{"formula": "rhombohedral ZnGe(SO4)3 (11-26)", "sg": "R3c, #161", "xc": "r2SCAN", "remark": "may be polar", "E_surf [J m-2]": 0.65}
{"formula": "rhombohedral InCr3Tc2Se8", "sg": "R-3m, #166", "xc": "PBEsol+U", "remark": "without LO-TO splitting", "highest Γ-point phonon frequency [cm^-1]": 270}
{"formula": "MgCd4Te5", "sg": "I-4m2", "xc": "HSE06", "computed bandgap [eV]": 1.79}
{"formula": "cubic GaAl3Sb4", "sg": "P-43m, #215", "xc": "HSEsol", "remark": "without LO-TO splitting", "highest Γ-point phonon frequency [cm^-1]": 341}
{"formula": "trigonal SrZn2P2", "sg": "P-3m1, #164", "xc": "r²SCAN+rVV10", "calculated density [g/cm³]": 4.60, "decomposition energy ΔEd (compound minus competing phases) [meV/atom]": -99, "energy of cohesion [eV atom⁻¹]": 3.32}
{"formula": "SrCu2As2", "sg": "C2/m", "xc": "r2SCAN", "calculated density [g/cm³]": 6.45, "decomposition energy ΔEd (compound minus competing phases) [meV/atom]": -14, "energy of cohesion [eV atom⁻¹]": 3.67, "DOS at EF [per eV per atom]": 0.22}
{"formula": "cubic Cu7Ag", "sg": "Fm-3m, #225", "xc": "r2SCAN", "cell volume per atom [Å^3/atom]": 12.2}
{"formula": "lithiotantite (LiTa3O8)", "xc": "HSE06", "electronic contribution to the dielectric constant": 4.38, "lowest zone-centre optical mode frequency [cm^-1]": 49, "highest phonon frequency at Γ with the non-analytical term correction [cm^-1]": 943}